First-principles data

When V2SeS (space group Imm2) is calculated with r2SCAN, the volume per atom is 14.3 A^3/atom.

When CdZn₃S₃Se (space group R3m) is calculated with PBEsol, the static dielectric constant ε0 is 9.7.